Within r²SCAN, the recoil ejection of OH from the surface of initially bare amorphous HfO2, then modified (added HBr: 0.8 per nm²) (kick along the outward normal to the group OH as a whole, which has 2 O-Hf bonds to the surface and whose O lies 1.17 Å below the highest atom, 1.19 nm² cell at 0 K) (remark: a learned potential made the glass) is found to have an average O-Hf bond length to the surface before the kick of 2.17 angstrom, a d_O–H (intragroup, before kick) of 0.96 angstrom, a net charge of the group from Bader analysis before the impulse of -0.68 e, an initial Bader charge of the O recoil atom of -1.34 e and a mean Bader charge on the bonded Hf neighbors before the kick of 2.62 e.